At the GGA-PBE level, the niobium vanadium nitride NbVN2 (P3m1) (uniaxial strain ∥ [1-100]: +2%) shows an average electron speed at the Fermi level of 2.622 10⁵ m/s, an elastic strain energy of 1.711 meV atom⁻¹ and a tension-positive uniaxial stress of 2.592 GPa. According to RPBE, tetragonal TiH2 (remark: doubtful) has an average electron speed at the Fermi level of 2.433 10⁵ m/s.